Calculated properties

Within r2SCAN meta-GGA, orthorhombic ZrHf3N2 in Amm2 (at 15 GPa) is found to have a density of states within about 0.2 eV of the Fermi energy of 0.384 states/eV per atom.

When TiHfO4 (orthorhombic, Pbcn) is measured, the optical gap is 3.42 eV (nanostructure, nanocrystalline sputtered film, allowed indirect transition, optical transmission). tetragonal TiHfO4 in I-4m2 (under biaxial strain of +2% in the (001) plane) was studied in GW (G0W0 from PBE), where its theoretical E_gap equals 3.76 eV.

Within DFT (PBEsol), NaCl-type NaH (biaxially strained by +1% in the (001) plane, cell otherwise fixed) is found to have a static dielectric constant κ of 10.1.

Within PBE0, Al3PAs2 in I-4m2 is found to have a theoretical direct band gap of 3.237 eV.